First-principles data

crystal  symmetry  system  method  result
zinc-blende AlP  F-43m  Ca on Al's site  DFT-r2SCAN  distance from the Ca atom to its nearest neighbour, P (charge +1) 2.73 Å; displacement of the Ca atom from the lattice site (charge +1) 0.94 Å; distance from the Ca atom to its nearest neighbour, P (charge 0) 2.65 Å; displacement of the Ca atom from the lattice site (charge 0) 0.49 Å; distance from the Ca atom to its nearest neighbour, P (charge -1) 2.63 Å; displacement of the Ca atom from the lattice site (charge -1) 0.12 Å
cubic AlGa₃P₄  #215  point defect Ca_Ga, ordered alloy  DD-RSH-CAM  distance from the Ca atom to its nearest neighbour, P (charge 0) 2.67 Å; displacement of the Ca atom from the lattice site (charge 0) 0.34 Å; distance from the Ca atom to its nearest neighbour, P (charge -1) 2.65 Å; displacement of the Ca atom from the lattice site (charge -1) 0.04 Å